Computed values

Calculations on SrRh2B2N (I4/mmm, tetragonal) with GGA-PBEsol yield a volume of 12.3 Å³/atom.
Calculations on Pd2PtAl (P4/mmm, tetragonal) with GGA-PBEsol yield a θ_D from the mean sound velocity of 317.4 K.